Compound	Symmetry	Case	Theory	Remark	Surface energy [J/m2]
tetragonal Al3 Rh1(110)	P4/mmm, tetragonal	t_film = 4.0 Å	WC	-	1.72
Hf2Si	I4/mcm	(101) surface, 10.0 Å film	PET-OMAD-S (machine-learned potential)	-	2.16
orthorhombic ordered Sc₀.₆Al₀.₄N(010)	Immm, orthorhombic	t_film = 8.9 Å	PBE	-	0.99
Mg3P2	P-3m1	(11-20) surface, 8.3 Å film	r2SCAN	doubtful: it includes the strain energy of another functional's geometry	0.96
Ni3Zn2Ga	P4/mmm	(110) surface, 7.9 Å film	PBE	-	1.40
rhombohedral Bi1 Sb3(112̄0)	R3m, rhombohedral	t_film = 4.4 Å	PBEsol	-	0.33
orthorhombic Al4 As2 In1 P3(100)	Imm2, orthorhombic	t_film = 6.0 Å	MACE-MPA-0 (machine-learned potential)	-	0.69
rhombohedral Sb2 Si1 Zn1(112̄0)	R3m, rhombohedral	t_film = 10.7 Å	PBE	-	0.40
monoclinic Al1 In2 N6 Sc3(100)	C2/m, monoclinic	t_film = 4.7 Å	MACE-MPA-0 (machine-learned potential)	-	1.86
monoclinic Al2 As3 B2 Sb1(010)	Cm, monoclinic	t_film = 9.3 Å	PBEsol	-	0.65
L12 Pt3Zn	Pm-3m	(111) surface, 4.5 Å film	r2SCAN	doubtful: it includes the strain energy of another functional's geometry	1.60
CsCl-type RuSi(110)	-	t_film = 6.2 Å	MACE-MPA-0 (machine-learned potential)	-	1.81